| Formula | Case | Method | Remark | Result |
|---|---|---|---|---|
| O vacancy (V_O) in an MIM stack of amorphous SiO2 with TaN(001) electrodes, 4.0 more O atoms/nm² | in a-SiO2, 5.8 Å from the outermost atomic plane of the electrode at interface 2, coordinated by 2 Si, 8.0×10¹³ cm⁻² | r2SCAN | one site in one model; unstable Bader basins | change in the electrode's Bader electron count caused by the defect 0.01 |
| H_O in the TiN(001)/a-Ta2O5/TiN(001) stack with 5.2 excess O per nm² | interface 1, 2.3 Å from the electrode's outermost plane, site bonded to 1 Ta and 1 Ti, 8.6×10¹³ /cm² | r2SCAN | one site in one model; the defect moves or rebonds away from this site | change in the electrode's Bader electron count caused by the defect 1.14; shortest interatomic distance from the H atom to a bonded neighbor, O 0.970 Å; QTAIM atomic charge of H 0.58 e |